First-principles data

At the r²SCAN level, the (100) tetragonal hafnium dihydride surface (6.9 Å film) (remark: doubtful: it includes the strain energy of another functional's geometry) shows a surface energy σ of 2.02 J/m2.